Calculated properties

Formula & Symmetry & Method & Remark & top zone-centre optical mode [cm-1] \\
\hline
Ag₂AlAu₅ & Pbam & DFT-PBEsol & without LO-TO splitting & 259 \\
NTiZr₂ & P6₃/mmc & DFT-PBEsol & without LO-TO splitting & 500 \\